Within PET-OMat-S (machine-learned potential), the As$_{\mathrm{S}}$ defect (next to 3 Ta) in WTaS$_{2}$Se$_{2}$ (space group P3m1) (1 in every 8 substituted) (remark: doubtful: it includes the strain energy of another functional's geometry) is found to have a substitution energy of 2.14 eV.
N substituting for O in Y2CO (space group R-3m) (1 in 7) was studied in r²SCAN, where its substitution energy equals 3.81 eV.
The Mg$_{\mathrm{Ga}}$ defect (site 2 of 5) in ordered GaP$_{0.8}$As$_{0.2}$ (space group Cm) (1 in every 15 substituted) was studied in PET-MAD-S 1.6+D3(BJ) (machine-learned potential), where its substitution energy equals 0.28 eV.
F substituting for O (next to 1 Hf and 2 Ti) in Hf3Ti3N4O6 (space group Amm2) (1 in 18) was studied in r²SCAN, where its substitution energy equals 0.06 eV.
The Bi$_{\mathrm{Sn}}$ defect in ordered Si$_{0.5}$Ge$_{0.25}$Sn$_{0.25}$ (space group R3m) (1 in every 7 substituted) was studied in GGA-PBE, where its substitution energy equals 0.94 eV.
Within r²SCAN+rVV10, the Au$_{\mathrm{Pd}}$ defect in kotulskite (PdTe) (1 in every 16 substituted) (remark: doubtful: it includes the strain energy of another functional's geometry) is found to have a substitution energy of 0.93 eV.
Within r²SCAN, As substituting for Te in TiRuTe (space group F-43m) (1 in 8) is found to have a substitution energy of 0.41 eV.
Within r²SCAN, the C$_{\mathrm{N}}$ defect (next to 1 Ga and 5 Sc) in Ga$_{2}$InSc$_{3}$N$_{6}$ (space group Cm) (1 in every 12 substituted) is found to have a substitution energy of 3.98 eV.
Within GGA-PBEsol, the Mg$_{\mathrm{Sr}}$ defect in calcite-type SrCO$_{3}$ (space group R$\bar{3}$c) (1 in every 8 substituted) is found to have a substitution energy of 1.59 eV.
The Mo$_{\mathrm{Ti}}$ defect in HfTi$_{2}$CN$_{2}$ (space group P$\bar{3}$m1) (1 in every 8 substituted) was studied in PET-OMat-S (machine-learned potential), where its substitution energy equals 2.18 eV.
Within GGA-PBE, Cu substituting for Ni (site 1 of 2) in CoNi3Si8 (space group Cmmm) (1 in 6) is found to have a substitution energy of 1.88 eV.
Within MACE-MPA-0 (machine-learned potential), the Se$_{\mathrm{N}}$ defect (site 1 of 6) in AlIn$_{5}$N$_{6}$ (space group P3m1) (1 in every 18 substituted) is found to have a substitution energy of 0.41 eV.
Within PET-OMat-S+D3(BJ) (machine-learned potential), the Bi$_{\mathrm{Te}}$ defect in MoWS$_{3}$Te (space group P3m1) (1 in every 4 substituted) is found to have a substitution energy of 0.82 eV.
Within GGA-PBEsol, the Pb$_{\mathrm{In}}$ defect (site 2 of 2) in AlGa$_{3}$In$_{2}$N$_{6}$ (space group P3m1) (1 in every 8 substituted) (remark: doubtful) is found to have a substitution energy of 2.18 eV.
Within GGA-PBE, Sb substituting for Mg (site 2 of 2) in MgZn2O3 (space group P3m1) (1 in 6) (remark: doubtful) is found to have a substitution energy of 5.68 eV.
The Re$_{\mathrm{Os}}$ defect in OsLiO$_{3}$ (space group R$\bar{3}$c) (1 in every 8 substituted) was studied in DFT-LDA (remark: doubtful: it includes the strain energy of another functional's geometry), where its substitution energy equals -2.25 eV.
The Ir$_{\mathrm{Pt}}$ defect in Ni$_{3}$PtFe$_{4}$ (space group Cmmm) (1 in every 4 substituted) was studied in GGA-PBE, where its substitution energy equals 0.45 eV.
Within DFT-LDA, Sb substituting for Se in Mo2SeTe3 (space group P-6m2) (1 in 6) (remark: doubtful: it includes the strain energy of another functional's geometry) is found to have a substitution energy of 1.40 eV.
Within GGA-PBEsol, the Ga$_{\mathrm{Ge}}$ defect (site 2 of 2) in ZrHfGe$_{2}$O$_{8}$ (space group I$\bar{4}$) (1 in every 4 substituted) (remark: doubtful: it includes the strain energy of another functional's geometry) is found to have a substitution energy of 1.47 eV.
The Mg$_{\mathrm{Ag}}$ defect in AgYO$_{2}$ (space group P6$_{3}$/mmc) (+1.2% biaxial strain in the (0001) plane (indexed on the ordered cell), 1 in 8) was studied in GGA-PBE, where its substitution energy equals -1.30 eV.
Within r²SCAN, Ni substituting for Cr in TiCrN2 (space group P4/mmm) (1 in 8) is found to have a substitution energy of 1.70 eV.
Within r²SCAN, the Fe$_{\mathrm{Ni}}$ defect in Al$_{3}$Cu$_{2}$Ni (space group P2/m) (1 in every 4 substituted) (remark: doubtful: it includes the strain energy of another functional's geometry) is found to have a substitution energy of 1.04 eV.
Within PET-OMat-S (machine-learned potential), As substituting for Se (site 3 of 6) in Pt4SSe6Te (space group P3m1) (1 in 24) (remark: doubtful: it includes the strain energy of another functional's geometry) is found to have a substitution energy of 0.23 eV.
The Sn$_{\mathrm{Sb}}$ defect (site 1 of 2) in Al$_{4}$GaAs$_{3}$Sb$_{2}$ (space group Cm) (1 in every 6 substituted) was studied in SCAN (remark: doubtful: it includes the strain energy of another functional's geometry), where its substitution energy equals 1.23 eV.
Within PET-OMat-S+D3(BJ) (machine-learned potential), the I$_{\mathrm{Se}}$ defect (site 1 of 7) in Mo$_{3}$WSSe$_{7}$ (space group P3m1) (1 in every 21 substituted) is found to have a substitution energy of 0.97 eV.
Within MACE-MPA-0 (machine-learned potential), the P$_{\mathrm{S}}$ defect in beta-NaS (1 in every 16 substituted) is found to have a substitution energy of 1.29 eV.
The P$_{\mathrm{Ge}}$ defect in ordered Ge$_{0.125}$Si$_{0.875}$ (space group R3m) (1 in every 4 substituted) was studied in GGA-PBEsol, where its substitution energy equals 0.10 eV.
The Ga$_{\mathrm{Cd}}$ defect in zinc blende CdTe (1 in every 16 substituted) was studied in PET-OMAD-S (machine-learned potential), where its substitution energy equals 0.48 eV.
Within LAK, Se substituting for P in In4PAs2Sb (space group P3m1) (1 in 4) (remark: doubtful: it includes the strain energy of another functional's geometry) is found to have a substitution energy of -0.06 eV.
Within GGA-PBE, Hf substituting for Na in NaPd3O4 (space group Pm-3n) (1 in 4) is found to have a substitution energy of -5.98 eV.
Within GGA-PBE, Ta substituting for W in WMoSe3Te (space group P3m1) (1 in 4) (remark: doubtful: it includes the strain energy of another functional's geometry) is found to have a substitution energy of -0.69 eV.
The As$_{\mathrm{S}}$ defect in tetragonal PtS (doped at 1 in 16, biaxially strained by -0.75% in the (001) plane) was studied in GGA-PBE (remark: doubtful: it includes the strain energy of another functional's geometry), where its substitution energy equals 1.01 eV.